First-principles data

Within MACE-MPA-0 (machine-learned potential), neutral platinum on the yttrium site in Y₂Pt₉Ag (space group P4/mmm, #123) (supercell size: 24 atoms, reference: pure elements) is found to have a defect formation energy of 4.24 eV.
Within r2SCAN, a neutral native barium interstitial in BaGeOsO₆ (space group P312, #149) (supercell size: 27 atoms, reference: pure elements) is found to have a defect formation energy of -1.31 eV.
Neutral selenium on the sulfur site (next to 4 Cd) in Cd₄HgS₂Se₃ (space group P1, #1) (supercell size: 30 atoms, reference: pure elements) was studied in HSE06, where its defect formation energy equals 0.04 eV.
Within r2SCAN, the neutral zirconium vacancy in MgZr₄N₅ (space group I4/m, #87) (supercell size: 30 atoms, reference: pure elements) is found to have a defect formation energy of 3.59 eV.
Within SevenNet-0 (machine-learned potential), the neutral platinum vacancy in TiPtAu (space group I4mm, #107) (supercell size: 27 atoms, reference: pure elements) is found to have a defect formation energy of 1.62 eV.
A neutral Li-on-Sb antisite in K2LiSb (space group Cmcm) (32-atom cell, from the pure elements) was studied in MACE-MPA-0 (machine-learned potential), where its defect formation energy equals 2.71 eV.
Neutral manganese on the scandium site in ScMnRuSi₂ (space group I4̄m2, #119) (supercell size: 25 atoms, reference: pure elements) was studied in r2SCAN, where its defect formation energy equals 2.53 eV.
A neutral Ru-on-Al antisite in RuCuAl4 (space group P4/mmm) (24-atom cell, from the pure elements) was studied in MACE-MPA-0 (machine-learned potential), where its defect formation energy equals 1.44 eV.